Simulation summary

Crystal  Symmetry  Case  Theory  Remark  Result
cubic perovskite CaVO$_3$  -  -  SCAN  doubtful  largest local spin magnetic moment μ$_{spin}$ 0.956 μ_B
Hf3AlP  Cmcm  -  PET-OMat-S (machine-learned potential)  -  volume per atom 20 Å3/atom
Hg$_2$NCl  P6$_3$/mmc  -  HSE  -  computed bandgap 2.5 eV
Sr2Au10AlGa  P-4m2  -3% uniaxial strain along [001]  PET-OMat-S (machine-learned potential)  -  elastic strain energy 6.751 meV/atom; stress along the uniaxial loading direction (positive for tension) -3.567 GPa